Simulation summary

We ran r²SCAN on Sc₄NiIn₁₂ in Im3̄m, #229 and found that its reflectance (450 nm) is 61 %, its reflectance (550 nm) is 62 %, its reflectance (633 nm) is 64 % and its reflectance (650 nm) is 64 %.
When BaIr₂In₉ in P6/mmm, #191 is calculated with r²SCAN, the reflectance (450 nm) is 60 %, the reflectance (550 nm) is 62 %, the reflectance (633 nm) is 62 % and the reflectance (650 nm) is 63 %.